cubic C (Fd-3m, #227), substitutional platinum impurity, charge -1, spin 3/2, about Td symmetry, nucleus: Pt with 4 C at 1.88 Å, part of the defect and with the most spin by DD-PBE0 on HSE06 geometries -> integrated spin magnetization in the atom's Voronoi volume 0.889 electrons
SiH3SiHSiH3 on Ni-terminated δ-Ni2Si(100) (b < a < c setting) with 5.7 Cl nm⁻² preadsorbed, A = 1.05 nm² by RPBE//rev-vdW-DF2 (remark: the same calculation in rev-vdW-DF2 missed its lab check on clean surfaces; a bond is so stretched that an adsorbate may be little more than its pieces; an adsorbed state may be short-lived) -> change in adsorption energy relative to the clean surface (positive = weaker binding) 2.47 eV
Ru(dmbd)(CO)3 adsorbed on Al-terminated RuAl(100) precovered with 6.2 CH3 per nm², 1.61 nm² cell, dmbd: 2,3-dimethylbutadiene by RPBE//rev-vdW-DF2 (remark: the same calculation in rev-vdW-DF2 missed its lab check on clean surfaces) -> adsorption energy E_ads (negative = bound) 0.53 eV
sublimation In2(C12H26N2O2)2(Me)2(s) → In2(C12H26N2O2)2(Me)2(g) (C12H26N2O2 has SMILES CN(C)CCN(CC(C)(C)[O-])CC(C)(C)[O-]), hypothetical molecular crystal built by substitution into the Al analogue's structure, P21/c, 2 f.u. per primitive cell by rev-vdW-DF2 (remark: this method missed its lab check on differences between like compounds; this functional's sublimation energies depend on the pseudopotentials) -> static energy of sublimation ΔE_sub, phonons and molecular vibrations excluded 178.5 kJ/mol, molar enthalpy of sublimation at T = 298 K, taken as the electronic sublimation energy minus 2RT 173.5 kJ/mol, rigid-molecule static sublimation energy (in-crystal molecular geometry) 188.8 kJ/mol, molecular relaxation energy (gas-phase minimum minus isolated molecule at its crystal geometry) -10.3 kJ/mol
α-Al2O3 (R-3c, #167), zinc–vacancy complex (Zn_Al–Va_O), charge 0, spin 1/2, about C1 symmetry, nucleus: O with 4 Al at 1.85 to 2.01 Å, 4.01 Å from the atom with the most spin by HSE06 hybrid DFT -> principal component of A(¹⁷O) with the smallest absolute value -22.4 MHz, principal component of A(¹⁷O) with the second-largest magnitude -22.5 MHz, oxygen-17 hyperfine interaction tensor eigenvalue farthest from zero -36.1 MHz, core-polarisation term of the isotropic ¹⁷O HFCC 3.12 MHz
Hf–O bond cleavage of the Hf(OH)3–OTi(OH)3 cluster (a doped/mixed HfO2 model) by H2O2 in water, O–O bond retained, plus 3 explicit H2O, etchant conc. 1 M, route beginning with attachment of the incoming group to the metal by PBE0-D3(BJ)/SMD//B3LYP-D4 (remark: this method missed its lab check; includes the metal's uptake of water; the metal may hold too few waters; forms with a further bridge, which can be much lower, were left out) -> third-intermediate free energy relative to infinitely separated reactants (non-water ligand added to the metal, bond still intact, T = 25 °C) -29.7 kJ/mol, free energy of the Hf–O bond-breaking transition state TS4 relative to the isolated reactants at 25 °C 3.8 kJ/mol, ΔG of the product complex vs. separated reactants (25 °C) -23.6 kJ/mol
amorphous Ga-Zn oxide (Ga:Zn = 1:1), Ga atom (bonded to 4 O; to 5 O without the defect; 3.05 Å from the defect) at an O vacancy holding one H (charge -1; as H on metal; the missing O was bonded to 1 Ga and 3 Zn; nearest metals Ga at 1.8 Å, Zn at 2.6 Å, Zn at 2.6 Å, Zn at 2.7 Å and Ga at 2.8 Å) by LAK on r²SCAN geometries (remark: such values missed their lab check; a learned potential made the glass; metals trap two of the electrons; includes a lasting rearrangement of the glass) -> gallium-71 quadrupolar coupling C_Q 22.1 MHz
amorphous In-Ga-Zn oxide (In:Ga:Zn = 2:1:3), Ga atom (bonded to 4 O; 2.72 Å from the defect) at interstitial H (charge -1; as a hydroxyl; nearest metals Zn at 2.5 Å, Zn at 2.6 Å, Zn at 2.6 Å, Ga at 2.7 Å and In at 2.7 Å) by LAK on r²SCAN geometries (remark: such values missed their lab check; a learned potential made the glass; it may ionize in a larger cell; metals trap two of the electrons, and in HSE06 such forms are almost never as stable as charge +1) -> gallium-71 quadrupolar coupling C_Q 15.2 MHz
amorphous In-Zn-O with In:Zn = 5:1, In atom (bonded to 6 O; 3.82 Å from the defect) (the lower in coupling of 2 such) at an O vacancy (charge 0; the missing O was bonded to 3 In; nearest metals In at 2.3 Å, In at 2.3 Å, In at 2.4 Å, In at 2.8 Å and In at 3.2 Å) by r2SCAN meta-GGA (remark: such values missed their lab check, which had only other elements; a learned potential made the glass) -> C_Q(¹¹⁵In) -277 MHz, EFG tensor asymmetry 0.69
reaction Mo(N(CH3)2)4* + H* → Mo(N(CH3)2)3* + HN(CH3)2* on Mo/Si-terminated tetragonal MoSi2(110) by harmonic transition-state theory on rev-vdW-DF2 (remark: this method missed its lab check on barriers; the saddle is only one stage's, and another may be higher; DFT didn't follow the whole path) -> common logarithm of the rate constant of the forward reaction in s⁻¹ per site, at 200 °C and unit coverages -0.9, common logarithm of the rate constant of the forward reaction in s⁻¹ per site, at 300 °C and unit coverages 1.5, common logarithm of the rate constant of the forward reaction in s⁻¹ per site, at 400 °C and unit coverages 3.3, log10 of the backward rate constant in site⁻¹ s⁻¹ at 300 °C and unit coverages -6.5
monoclinic ZrO2 (P21/c, #14), titanium-for-zirconium substitution, net magnetization 2 μB (q = +2), 1 μB (q = +1) by HSE06 hybrid DFT (remark: the same atoms are lower as another defect; the host also self-traps holes; from an extrapolated curve; such barriers missed their lab check, and real ones can be far lower) -> classical hole capture barrier at charge +1 from the configuration coordinate diagram 0.19 eV, Eb (Marcus), hole capture, q = +1 0.21 eV
c-BN, silicon–silicon complex (Si_B–Si_B), q = +1, S = 1/2, approximately C_2v symmetry by r²SCAN on HSE06 geometries -> sum of B atomic spin populations 0.24 electrons, sum of N atomic spin populations 0.33 electrons, sum of Si atomic spin populations 0.42 electrons